Computed values

Compound & Space group & System & Method & Result \\
\hline
CaFe2O4-type SrIn$_{2}$O$_{4}$ & - & evaluated at temperature T = 300 K & r²SCAN & lattice thermal conductivity along the a axis 5.6 W m⁻¹ K⁻¹; phonon thermal conductivity along b 11 W m⁻¹ K⁻¹; c-axis lattice thermal conductivity 5.2 W m⁻¹ K⁻¹ \\
Ba$_{2}$ZnBiSb & #36 & electrons & HSE06 + spin-orbit coupling & S at carrier concentration 1e+18 cm⁻³ and T = 600 K -216 μV/K; S at carrier concentration 1e+19 cm⁻³ and T = 600 K -179 μV/K; S at carrier concentration 1e+20 cm⁻³ and T = 600 K -110 μV/K \\
Sc2WO6 & P42/mnm & - & r²SCAN & centre wavenumber of the strongest Raman band 844 1/cm; integrated intensity of the strongest Raman line as a percentage of the total 28; scattering efficiency of the strongest Raman-active phonon 320 ×10⁻⁹ per cm per sr; Raman scattering efficiency dS/dΩ summed over all modes 1200 ×10⁻⁹ per cm per sr; average high-frequency dielectric constant ε$_{∞}$ 5.07 \\
MnPO$_{4}$ & #62 & P 2p core level, reference: CoP, in space group 62 & r²SCAN & E$_{B}$ referred to the valence-band maximum (VBM) 131.55 eV; XPS chemical shift 2.05 eV; initial-state core-level shift -0.22 eV; final-state contribution to the core-level shift 2.27 eV \\